{"compound": "supported Al_6 cluster on bare GaN(101̄0)", "system": "minimum-energy configuration found, non-reacted with the surface", "method": "HSE06+D3(BJ)//r2SCAN+rVV10", "remark": "the same calculation in r2SCAN+rVV10 missed its lab check; the intact adatom is only metastable; a larger cell may hold a lower, longer shape; the flat form isn't level", "binding energy per atom relative to isolated adatoms (positive = bound) [eV]": 0.71}
{"compound": "5-atom Zn cluster on hydroxylated monoclinic HfO₂(1̄11), with 2.3 terminal OH and 2.3 bridging OH per nm²", "system": "minimum-energy configuration found, non-reacted with the surface", "method": "rev-vdW-DF2", "remark": "the same calculation in r2SCAN+rVV10 missed its lab check; a cluster changed between flat and heaped in this method; the flat form isn't level", "binding energy per atom relative to isolated adatoms (positive = bound) [eV]": 0.09, "dissociation energy for loss of one atom as an isolated adatom [eV]": 0.16, "formation energy per atom with respect to bulk metal [eV]": 0.73, "binding energy per atom relative to free atoms (positive = bound) [eV]": 0.38, "fragmentation energy, N → 3 + 2 atoms, both fragments adsorbed [eV]": 0.44}
{"compound": "Rh_2 cluster on the clean m-ZrO₂(1̄11) surface", "system": "minimum-energy configuration found, non-reacted with the surface", "method": "rev-vdW-DF2", "remark": "the same calculation in r2SCAN+rVV10 missed its lab check; rests on an intact structure that is metastable against reacting with the surface", "binding energy per atom relative to isolated adatoms (positive = bound) [eV]": 0.74, "dissociation energy for loss of one atom as an isolated adatom [eV]": 1.47}
{"compound": "Pt_2 on Si(100)-(2×1) fully terminated by H at one H per dimer atom", "system": "lowest-energy configuration found, surface reaction allowed", "method": "HSE06+D3(BJ)//r2SCAN+rVV10", "remark": "the same calculation in r2SCAN+rVV10 missed its lab check; an atom lies within the surface; the lowest form lies wholly beneath the top layer; it reacts with the surface, and a lower structure may well be missing", "binding energy per atom relative to isolated adatoms (positive = bound) [eV]": 0.11}
{"compound": "Bi_3 on θ-TaN(0001) terminated by 1 ML NH at the next N sites", "system": "minimum-energy configuration found, non-reacted with the surface", "method": "RPBE", "remark": "the same calculation in r2SCAN+rVV10 missed its lab check; the intact adatom is only metastable; an idealized termination", "binding energy per atom relative to isolated adatoms (positive = bound) [eV]": 1.43, "dissociation energy for loss of one atom as an isolated adatom [eV]": 1.90}
{"compound": "Fe_3 on the α-cristobalite SiO₂(101) surface, surface F concentration 4.9 nm⁻²", "system": "minimum-energy configuration found, non-reacted with the surface", "method": "rev-vdW-DF2", "remark": "the same calculation in r2SCAN+rVV10 missed its lab check; rests on an intact structure that is metastable against reacting with the surface; a cluster reacted with the surface in this method; the flat form isn't level", "binding energy per atom relative to isolated adatoms (positive = bound) [eV]": 1.76, "dissociation energy for loss of one atom as an isolated adatom [eV]": 2.66, "formation energy per atom with respect to bulk metal [eV]": 3.11, "binding energy per atom relative to free atoms (positive = bound) [eV]": 1.92}
{"compound": "supported Ti cluster (3 atoms) on clean TiO₂(110) in the rutile structure", "system": "minimum-energy configuration found, non-reacted with the surface", "method": "r2SCAN+rVV10", "remark": "this method missed its lab check; the intact adatom is only metastable; rests on an intact structure that is metastable against reacting with the surface; the flat form may be barely stable, or a saddle; depends on the slab's thickness", "binding energy per atom relative to isolated adatoms (positive = bound) [eV]": -0.36, "dissociation energy for loss of one atom as an isolated adatom [eV]": -0.65}
{"compound": "supported cluster of 4 molybdenum atoms on bare β-Si₃N₄(0001)", "system": "minimum-energy configuration found, non-reacted with the surface", "method": "rev-vdW-DF2", "remark": "the same calculation in r2SCAN+rVV10 missed its lab check; an atom lies within the surface; the intact adatom is only metastable; the surface is metastable, as it has a lower form", "binding energy per atom relative to isolated adatoms (positive = bound) [eV]": 0.14}
{"compound": "4-atom zinc cluster on the (111) surface of rhodium", "system": "minimum-energy configuration found, non-reacted with the surface", "method": "PBEsol", "remark": "the same calculation in r2SCAN+rVV10 missed its lab check; a larger cell may hold a lower, longer shape", "binding energy per atom relative to isolated adatoms (positive = bound) [eV]": 0.11, "dissociation energy for loss of one atom as an isolated adatom [eV]": 0.13, "formation energy per atom with respect to bulk metal [eV]": -0.53, "binding energy per atom relative to free atoms (positive = bound) [eV]": 2.11, "fragmentation energy, N → 2 + 2 atoms, both fragments adsorbed [eV]": 0.29}
{"compound": "a 3-atom Re cluster on graphene", "system": "lowest form found, unreacted with the surface", "method": "PBEsol", "remark": "the same calculation in r2SCAN+rVV10 missed its lab check", "binding energy per atom relative to isolated adatoms (positive = bound) [eV]": 3.26, "dissociation energy for loss of one atom as an isolated adatom [eV]": 4.60}
{"compound": "Al_6/C54-TiSi₂(001) (bare)", "system": "minimum-energy configuration found, non-reacted with the surface", "method": "r2SCAN+rVV10", "remark": "this method missed its lab check; a larger cell may hold a lower, longer shape; rests on an intact structure that is metastable against reacting with the surface; the thin slab distorts; the surface is metastable, as it has a lower form", "binding energy per atom relative to isolated adatoms (positive = bound) [eV]": 0.44, "dissociation energy for loss of one atom as an isolated adatom [eV]": 0.51}
{"compound": "supported In_5 cluster on bare InP(110)", "system": "minimum-energy configuration found, non-reacted with the surface", "method": "rev-vdW-DF2", "remark": "the same calculation in r2SCAN+rVV10 missed its lab check; the flat form isn't level", "binding energy per atom relative to isolated adatoms (positive = bound) [eV]": 0.28, "dissociation energy for loss of one atom as an isolated adatom [eV]": 0.27, "binding energy per atom relative to free atoms (positive = bound) [eV]": 2.26, "fragmentation energy, N → 3 + 2 atoms, both fragments adsorbed [eV]": 0.57}